Calculated properties

1. gaseous SiH2Et⁻, singlet, anion of: ethyldihydridosilicon: ωB97X-D3(BJ) E_ZPE 2.147 eV
2. monoclinic ZrO2 (P21/c), interstitial Zr, charge +3, spin 1/2, about C1 symmetry, nucleus: O with 4 Zr at 2.05 to 2.25 Å, 2.05 Å from the atom with the most spin: PBEsol on HSE06 geometries isotropic hyperfine parameter a for ¹⁷O 0.45 MHz, anisotropic ¹⁷O hyperfine coupling constant b (A∥ = a + 2b) -3.91 MHz, electric quadrupole interaction constant eQV_zz/h of O-17 -1.40 MHz, spin density integrated over the atom's Voronoi cell 0.033 electrons
3. substitutional W_Hf defect at the (010) 180° domain wall of Pca2_1 Hf0.5Zr0.5O2, with tetragonal displacements inverted across the wall and no slip of the polar layers, giving local Pbca order, alternating cation planes normal to c, charge state +2, defect occupying (0, 0, 0) in reduced coordinates of the nonpolar parent, 53 Å² of wall per defect, wall motion taking oxygen across the cation plane: r²SCAN+rVV10 (remark: not checked against measurements) domain-wall propagation barrier in the absence of the defect, at equal wall area 0.743 eV
4. CdSe (F-43m), antiphase boundary on (110), after sliding sideways from the ideal structure: LDA on r²SCAN geometries (remark: not checked against measurements) fault energy per unit area 1338 mJ/m²
5. clean InN(11-20) surface, reaction Sc (adatom) + In (top layer) → Sc (top layer) + In (adatom) (an adatom's exchange into the top layer), 1.40 nm² simulation cell: HSE06-D3(BJ)//r²SCAN+rVV10 (remark: not checked against measurements) E_rxn -3.55 eV
6. indium gallium zinc oxide (R3m, rhombohedral), magnesium in an interstitial position, using elemental reference phases for the atomic chemical potentials: HSE06 (remark: a lower state may be missing; not checked against measurements) midgap formation energy -2.70 eV, energetically most favorable charge state, Fermi level halfway between VBM and CBM 2 e, ΔE_f(q = +2) with the Fermi energy at the VBM -5.74 eV
7. adsorbed layer of SiCl on Si-terminated MnP-type RhSi(011), indexed with b < a < c, periodic surface cell of 1.58 square nanometres: rev-vdW-DF2 (remark: at best metastable in rev-vdW-DF2) φ (coverage 11.4 nm⁻²) 5.72 eV, mean Bader charge per adsorbate at 11.4 per nm² 0.17 e
8. H-passivated 4H-SiC(0001) with one H atom per top-layer Si, reaction Si-H* + Ru(EtCp)2 → Si-Ru(EtCp)* + EtCpH (Ru(EtCp)2 = bis(ethylcyclopentadienyl)ruthenium), lateral cell area 0.98 nm², under 10 Pa of gas: transition-state theory on rev-vdW-DF2//r²SCAN+rVV10 (remark: this method missed its lab check on sticking probabilities; a lower path may exist; crowded by its periodic images; on the hexagonally stacked one of this polytype's two terraces; the saddle covers only part of the step; the saddle may be that of another motion) log10 of the net rate per site in s⁻¹ at 150 °C, ignoring competing reactions -33.1, log10 of the net rate per site in s⁻¹ at 250 °C, ignoring competing reactions -26.8, log10 of the net rate per site in s⁻¹ at 350 °C, ignoring competing reactions -22.6, log10 of the net rate per site in s⁻¹ at 450 °C, ignoring competing reactions -19.5
9. gaseous Nb(NtBu)(OH)3⁺, doublet, cation of: (tert-butylimido)trihydroxoniobium: ωB97X-D3(BJ) E_ZPE 4.466 eV
10. gaseous ScF, name: scandium monofluoride: r²SCAN-D4//ωB97X-D3(BJ) electronic energy of the triplet state with respect to the singlet state 0.00 eV
11. beryllia (P6_3mc, hexagonal), slip by 1/3[-12-10] on the (10-10) plane, interplanar spacing at the slip plane 1.55 Å, 2% biaxial compressive strain in the slip plane: r2SCAN (remark: not checked against measurements) unstable stacking fault energy γ_usf with in-plane relaxation also allowed 2482 mJ/m², normalised shear displacement at the peak of the γ-line, relaxed laterally and along the normal 0.5
12. Ru at the Σ3 (112)[1-10] symmetric tilt grain boundary of bcc Mo, substitutional at a Mo site 1.4 Å from the GB plane, one solute per 0.73 nm²: r2SCAN (remark: this method missed its lab check) dopant or impurity segregation energy, bulk Mo substitutional site as zero (negative if trapped) -0.43 eV
13. Si dangling bond bonded to two C atoms and one N atom near the interface between nitrided SiO₂ and 4H-SiC(112̄0), 0.6 Å into the 4H-SiC from interface 1, total charge 0, reaction: Si-F + H2O → Si-OH + HF: r2SCAN (remark: one path at one site in one model; an end point may not be fully relaxed; not checked against measurements) transition-state energy E_TS referenced to the isolated neutral passivated dangling bond and H2O(g) 1.50 eV, ΔE of the final state (reference: passivated site alone at q = 0 and free H2O) 1.08 eV
14. Si(110), with one H on each top Si atom, reaction Si-H* + Si2H6 → Si-SiH3* + SiH4, 1.25 nm² cell, gas at 10 Pa: transition-state theory on HSE06-D3(BJ)//r²SCAN+rVV10 (remark: not checked against measurements) Arrhenius activation energy for desorption of the gaseous product at 250 °C 0.12 eV, log10 of the first-order rate constant for desorption of the gaseous product in s⁻¹ at 250 °C 12.1
15. slab model of the antipolar orthorhombic Pbca Hf0.5Zr0.5O2 (100) surface (free-standing, 6 cation layers), indexed using lattice parameters 10.0, 5.2 and 5.1 Å, alternating planes of hafnium and zirconium, uptake of 4 H2O per 27 Å² cell on each face: r²SCAN+rVV10 (remark: not checked against measurements; some molecules are loosely bound and turn easily; sensitive to the arrangement of H; the k-mesh can miss a band edge) bulk-referenced electron affinity (average of the two surfaces) 3.46 eV
16. As dangling bond (backed by two Ga and one As) near the interface of Al2O3 on As-terminated GaAs(001), 1.2 Å into the GaAs from interface 1, the upper As-terminated (001) face of GaAs against Al2O3, total charge 0, reaction: As• + H2 → As-H + H: HISS (remark: one path at one site in one model; the dangling bond's spin starts on another atom; the released atom ends up bonded, not free; not checked against measurements) reaction energy, ΔE 0.04 eV
17. Si dangling bond (backed by three Si) with As in place of the Si near the interface of SiO2 on Si0.75Ge0.25(001) strained to Si, 0.8 Å deep in Si0.75Ge0.25, measured from interface 2: r2SCAN (remark: one site in one model; not checked against measurements) passivation reaction energy (negative if exothermic) exchanging atoms with grey As and Si (Fermi level at mid-gap of Si0.75Ge0.25) -1.34 eV
18. wz-AlN:Zn,Zr with 8.33% Zn and 8.33% Zr as percentages of all cation sites, (0001) film, +1% epitaxial strain, one Al40Zn4Zr4N48 SQS supercell, single-domain state: r2SCAN (remark: the same calculation in r2SCAN+rVV10 missed its lab check) effective piezoelectric coefficient d33,f of a clamped film along the film normal 6.45 pm/V
19. wurtzite gallium(III) nitride, substitutional cobalt on the gallium site, charge 0, spin 2, about Cs symmetry, nucleus: N with 3 Ga at 1.94 to 1.95 Å and 1 Co at 1.96 Å, 1.96 Å from the atom with the most spin, mean of 3 alike: HSE06 isotropic ¹⁴N hfcc 7.15 MHz, dipolar hyperfine coupling T of ¹⁴N (A∥ = A_iso + 2T) 1.57 MHz, ¹⁴N quadrupole coupling constant e²qQ/h -0.40 MHz, η 0.89, spin density integrated over the atom's Voronoi cell 0.188 electrons, integrated s spin density inside the atomic PAW sphere 0.011 electrons
20. quartz (silicon dioxide) (P3_221, trigonal), vanadium in an interstitial position, in the lowest-energy configuration along its migration path: r2SCAN (remark: not checked against measurements) relaxation volume for q = +2, E_F at the VBM 8.4 Å^3, relaxation volume ΔV_rel of the +2 charge state, Fermi energy at the conduction band edge 38.2 Å^3
21. Er-doped polar orthorhombic HfO2 (Pca2₁) with Er on 6.25% of cation sites and charge-compensating vacancies on 1.56% of O sites, (001) film, equibiaxial strain -2%, one SQS realization, cell contents Hf30Er2O63: r²SCAN+rVV10 (remark: not checked against measurements) cell length a 5.139 Å, b lattice parameter 4.931 Å, lattice constant c 5.140 Å
22. gas-phase reaction Ti2I8 → 2 TiI4: rev-vdW-DF2//PBE0-D3(BJ) (remark: not checked against measurements) dissociation enthalpy ΔH_diss at 298 K 11.1 kJ/mol
23. gaseous V(NH2)4, name: tetraamidovanadium: PBE0-D3(BJ)//ωB97X-D3(BJ) (remark: not checked against measurements) vertical IP 7.60 eV, adiabatic ionisation potential (AIP) 6.89 eV, adiabatic EA 0.48 eV, anion vertical electron detachment energy (VEDE) 1.16 eV
24. an extra Sn atom in organosilicate glass (SiCOH) with two methyl groups to three Si, charge +2, Fermi level at mid-gap, mean over cells' lowest sites: PBEsol on r²SCAN geometries (remark: not checked against measurements; the glass is a bond-switching model) E_sol vs. bulk Sn 3.59 eV, E_sol (ref. free Sn atom) 0.02 eV